{"formula": "reactant complex of the gas-phase ligand exchange RhCp(CO)2 + Al(CH3)3 → Rh(CH3)(CO)2 + Al(CH3)2Cp", "case": "singlet", "xc": "ωB97X-D3(BJ)", "rhodium–carbon distance for the bond that the reaction cleaves [Å]": 2.21, "MBO(Rh–C) for the bond broken during the reaction": 1.85, "aluminum–carbon distance for the bond that the reaction cleaves [Å]": 1.98, "MBO(Al–C) for the bond broken during the reaction": 1.06, "separation of the rhodium and carbon atoms between which the reaction forms a bond [Å]": 3.65, "Rh–C Mayer BO (bond made in the reaction)": 0.00}
{"formula": "gas-phase dissociative electron attachment e⁻ + Ge(OH)(hfac) → Ge(OH)⁻ + hfac", "case": "hfac: hexafluoroacetylacetonato", "xc": "B2GP-PLYP-D3(BJ)//ωB97X-D3(BJ)", "remark": "not checked against measurements", "thermochemical threshold at 0 K [eV]": 3.88}
{"formula": "bare Cu2O(111)", "case": "ordered monolayer of the phosphonic acid C10H6F17O3P (R-PO(OH)2 → RPO3H* + H*, R = 1H,1H,2H,2H-perfluorodecyl, H* on a surface anion), 3.23 molecules per nm², 1 per cell", "xc": "rev-vdW-DF2", "remark": "this kind of calculation missed its lab check; such changes were mostly too negative; a non-stoichiometric surface may be more stable; includes a rearrangement of the surface", "vacuum level shift ΔE_vac on coating, excluding band bending [eV]": 0.26}
{"formula": "reaction of adsorbed cyclo[CCH2CH2CCHCH2CH2CH] with adsorbed O to adsorbed cyclo[CCCH2CH2CCHCH2CH2] and OH on Ir(211)", "xc": "RPBE//rev-vdW-DF2", "remark": "not checked against measurements", "ΔE_rxn (species adsorbed separately) [eV]": -0.59}
{"formula": "hydroxylated monoclinic HfO2(-111) surface (2.3 terminal OH/nm², 2.3 bridging OH/nm²)", "case": "C atom (in C10H24MoN3; bonded to N and 3 C; C-N 1.49 Å, C-C 1.53 to 1.54 Å) of the adsorbed product of the step O-H* + Mo(NtBu)2(NMe2)2 → O-Mo(NtBu)2(NMe2)* + HNMe2, coverage 0.76 per nm²", "xc": "HSE06 ΔSCF on r²SCAN+rVV10 geometries", "remark": "its lab check passed, but had no case like this; the product may have lower forms", "C 1s XPS binding energy referred to the vacuum level of the surface before adsorption and calibrated to a single measured peak [eV]": 290.76}
{"formula": "zinc oxide", "case": "N in an interstitial position (N_i), charge 0, Cs symmetry, atom: the defect's N, with 1 O and 2 Zn as neighbours", "xc": "r2SCAN", "on-site IFC along the stiffest principal axis (rest of the lattice fixed) [eV/Å²]": 36.6, "self-force constant along the middle principal axis with the rest of the lattice frozen [eV/Å²]": 22.0, "minimum principal value of the onsite force-constant tensor Φ_ii (all other atoms clamped) [eV/Å²]": 2.74}
{"formula": "Si(100)-(2×1):H with one H on each dimer atom", "case": "etch step H2O2(g) → H2O (near the surface, with no covalent bond to it) + O (on the site's own Si and its neighbour Si), with the surface's Si-Si (the named bond) parted (the first reaction of H2O2 near the Si-Si dimer bond of (*Si)2(*SiH)Si(OH)), 1.18 nm² cell", "xc": "transition-state theory on rev-vdW-DF2//r²SCAN+rVV10", "remark": "r2SCAN+rVV10 missed its lab check on barriers; another bond may react more easily", "log10 of the rate per empty site in s⁻¹ for gas-phase reactant at 1 Torr crossing the barrier at 25 °C": -1.1, "log10 of the rate per empty site in s⁻¹ for gas-phase reactant at 1 Torr crossing the barrier at 250 °C": 0.0, "log10 of the rate per empty site in s⁻¹ for gas-phase reactant at 1 Torr crossing the barrier at 600 °C": 0.8, "log10(k/s⁻¹) from the adsorbed state at 25 °C": 3.9, "log10(k/s⁻¹) from the adsorbed state at 250 °C": 7.3, "log10(k/s⁻¹) from the adsorbed state at 600 °C": 9.1}
{"formula": "first intermediate in the cleavage of the In–O bond of the In2O3 cluster model In(OH)2(H2O)-OIn(OH)2(H2O) by HF2⁻ in water", "case": "3 further explicit waters, etchant at 1 mol/L, a path on which the metal first binds the new group; at this point: with the bond whole and a new group other than water on the metal", "xc": "ωB97M-V/SMD//B3LYP-D4", "In-O Wiberg bond order (bond to the leaving group)": 0.37, "IAO charge on the central In atom [e]": 1.60, "leaving O atom charge (IAO) [e]": -0.91, "WBI(In–F, new bond)": 0.37}
{"formula": "Al(N(CH3)2)I adsorbed on Al-terminated θ-CuAl2(001)", "xc": "RPBE//rev-vdW-DF2", "remark": "the same calculation in rev-vdW-DF2 missed its lab check", "E_f [Al(s)/CH4(g)/NH3(g)/HI(g)/H2(g) references] [eV]": 0.13}
{"formula": "bare Rh(111)", "case": "reaction AlMe3 → AlMe2* + Me* (dissociative adsorption), 0.99 nm² cell", "xc": "RPBE//r²SCAN+rVV10", "remark": "r2SCAN+rVV10 missed its lab check on barriers; its electronic state is in doubt; r2SCAN+rVV10's magnetism here may be an artefact", "activation energy with respect to the adsorbed reactant [eV]": 0.03, "ΔE_TS with reactants at infinite separation as reference [eV]": -0.78, "reverse barrier height E_b,rev [eV]": -0.01}
{"formula": "ninth intermediate in the aqueous cleavage of the Si-N bond of Si(NH2)3-NHSi(OH)3 (a cluster model of silicon nitride) by water (helped by H3PO4)", "case": "3 further explicit waters, etchant at 1 mol/L, associative path; at this point: adduct", "xc": "ωB97M-V/SMD//B3LYP-D4", "Si-N Wiberg bond order (bond to the leaving group)": 0.42, "IAO charge on the central Si atom [e]": 1.74, "leaving N atom charge (IAO) [e]": -0.96, "WBI(Si–O, new bond)": 0.68}
{"formula": "amorphous 4:2:3 indium-gallium-zinc oxide", "case": "O atom (bonded to 2 In and 1 Zn at 1.93 to 2.12 Å), defect-free, quenched sample 4", "xc": "r²SCAN with semicore states", "remark": "such values missed their lab check; a learned potential made the glass; the sign means little, as η is near 1", "¹⁷O quadrupole coupling C_Q (eQV_zz/h) [MHz]": 3.32}
{"formula": "Ge impurity at the Σ9 (221)[1-10] symmetric tilt grain boundary in face-centered cubic Cu", "case": "one solute atom per 0.77 nm²", "xc": "RPBE", "remark": "the same calculation in r2SCAN missed its lab check", "solute segregation energy to the lowest-energy site from a substitutional site in bulk Cu (negative if bound) [eV]": -0.19}
{"formula": "gaseous TaFCl4", "xc": "PBE0-D3(BJ)", "Ta-F internuclear separation (center-ligand) [Å]": 1.870, "shortest Ta-Cl distance, centre to ligand [Å]": 2.263, "longest Ta–Cl coordination distance at the Ta center [Å]": 2.314, "intrinsic atomic orbital charge on the central Ta [e]": 1.49, "Bader partial charge on the Ta centre [e]": 2.73}
{"formula": "bare Pnma-NiSi(010) (shortest cell edge along b)", "case": "surface Ni atom (bonded to H and 4 Si, and to Si of the adsorbate; 0.2 Å above the adsorbate-free surface's top heavy atom) beside intact adsorbed SiH3(NiPr2), coverage 0.89 per nm²", "xc": "r²SCAN ΔSCF on r²SCAN+rVV10 geometries", "remark": "its lab check passed, but had no case like this; the thin slab distorts; the surface is metastable, as it has a lower form", "binding energy offset of the nickel 2p3/2 photoemission peak from the substrate's own peak [eV]": 0.11, "Ni 2p3/2 initial-state shift vs. the substrate line [eV]": 0.00, "relaxation contribution to the Ni 2p3/2 chemical shift with respect to the substrate peak [eV]": 0.11}
{"formula": "all-amorphous Al2O3-on-InGaZnO4 stack", "case": "Zn atom (bonded to 4 O at 1.91 to 2.10 Å; 1.8 Å into the amorphous InGaZnO4 from the interface) in a stack", "xc": "HSE06 ΔSCF", "remark": "atoms' shifts narrowly missed their lab check; one small model of the interface", "Zn 2p XPS peak shift towards higher binding energy from the average position inside the amorphous InGaZnO4 [eV]": 0.26}
{"formula": "isolated Pd⁰–Hg⁰ atom pair", "case": "lowest electronic state found, classical scattering by the repulsive part of the potential, Pd striking Hg at rest, by laboratory energy", "xc": "scalar-relativistic r²SCAN", "remark": "not checked against measurements", "nuclear stopping cross-section S_n(E) at E = 153 eV [eV Å²]": 390, "nuclear stopping cross-section S_n(E) at E = 459 eV [eV Å²]": 764, "nuclear stopping cross-section S_n(E) at E = 1531 eV [eV Å²]": 1470, "nuclear stopping cross-section S_n(E) at E = 4592 eV [eV Å²]": 2480}
{"formula": "lone silver atom on a free-standing one-layer h-BN membrane with a 21.8° pentagon/heptagon tilt grain boundary of the B-B bonded type", "xc": "RPBE on r²SCAN+rVV10 geometries", "remark": "not checked against measurements", "out-of-plane diffusion barrier across the sheet from the top side, from the landing site [eV]": 5.54, "activation energy for passing through the sheet from below, starting from the landing site [eV]": 5.11}
{"formula": "amorphous-phase Y2O3", "case": "reaction Y-O + HF → Y-F + H-O of one molecule with one Y-O bond, at one 3.91 Å bond picked for a low transition state, with the attacked Y bonded to 5 O, and the leaving O to 3 Y at angles of 81°, 89° and 136° to the bond, in the product", "xc": "r²SCAN+rVV10", "remark": "a learned potential made the glass; other bonds change too; the molecule falls apart with no barrier; the attacked bond doesn't fully break", "QTAIM charge of the attacked Y center [e]": 2.17, "Bader charge q(O) of the leaving atom [e]": -1.45, "q_Bader(F of the molecule) [e]": -0.84, "AIM charge on the hydrogen atom being transferred [e]": 0.67}
{"formula": "Pca2_1 HfO2:(La,Y) with 6.25% La and 6.25% Y on the cation sublattice and 3.12% charge-compensating V_O on the O sublattice", "case": "stress-free, one quasi-random Hf28La2Y2O62 cell, single domain, axis 1 the long one and 3 along the polarization as counted from fluorite", "xc": "PBEsol", "remark": "not checked against measurements", "elastic tensor component C11 [GPa]": 344, "elastic tensor component C22 [GPa]": 369, "elastic tensor component C33 [GPa]": 373, "elastic tensor component C23 [GPa]": 133, "elastic tensor component C13 [GPa]": 119, "elastic tensor component C12 [GPa]": 144}
{"formula": "pristine (0001) facet of α-phase Al2O3", "case": "C atom (bonded to 3 H and N; C-N 1.47 Å; one of 5 alike) of intact adsorbed ZrCp(NMe2)3, coverage 0.73 per nm²", "xc": "r²SCAN ΔSCF on r²SCAN+rVV10 geometries", "remark": "not checked against measurements; partly dissociated, with a bond stretched by over 18%; at best metastable, as a reacted form is lower", "XPS chemical shift of C 1s relative to carbon bonded to 3 H and N in gaseous cyclopentadienyl tris(dimethylamino)zirconium [eV]": -0.35, "initial-state part of the C 1s shift (relative to C bonded to 3 H and N in gaseous ZrCp(NMe2)3) [eV]": 0.47, "final-state (screening) part of the C 1s shift (relative to C bonded to 3 H and N in gaseous ZrCp(NMe2)3) [eV]": -0.82}
{"formula": "H2 on Ni(111)", "xc": "rev-vdW-DF2", "smallest bond length between H of the adsorbate and Ni of the surface [Å]": 1.60, "intra-adsorbate H–H bond length [Å]": 0.88}
{"formula": "amorphous InGaZnO4 of low density (5.53 g/cm³)", "case": "O atom (bonded to 1 In and 3 Zn; to 1 In, 1 Ga and 2 Zn without the defect; 3.99 Å from the defect) at interstitial H (charge -1; as a hydroxyl; nearest metals Ga at 2.4 Å, Zn at 2.5 Å, Ga at 2.7 Å, In at 2.9 Å and Zn at 3.0 Å)", "xc": "LAK on r²SCAN geometries", "remark": "such values missed their lab check; a learned potential made the glass; metals trap two of the electrons, and in HSE06 such forms are almost never as stable as charge +1; includes a lasting rearrangement of the glass", "¹⁷O quadrupole coupling C_Q (eQV_zz/h) [MHz]": 3.44}
{"formula": "In-doped wurtzite GaN with In on 16.7% of cation sites", "case": "(0001) film at -2% biaxial strain, one quasi-random Ga40In8N48 cell", "xc": "r²SCAN+rVV10", "cell volume normalized per cation site [Å^3]": 23.17, "axial ratio c/a": 1.677, "average internal structural parameter u": 0.3715, "half the trace of the in-plane stress tensor (tensile positive) [GPa]": -8.8}